Computed values

W2Co3Ni3 in R32
functional: HSE06 hybrid DFT
electronic DOS in a window of about ±0.2 eV centered on the Fermi energy: 0.339 states/eV per atom